With r2SCAN+rVV10, we obtain for an YNiSb(100) (F-43m)/Cu2CdSiTe4(001) (I-42m) stack a work of separation (WoS) of 1.66 J/m², a d_min (film–substrate) of 2.55 Å and an interface dipole (ID) of -0.388 eV.

With r2SCAN+rVV10, we obtain for an AuZn(100) (Pm-3m)/Ca4Sb2O(001) (I4/mmm) stack (remark: this method failed a lab check: work of separation) a work of separation (WoS) of 1.32 J/m².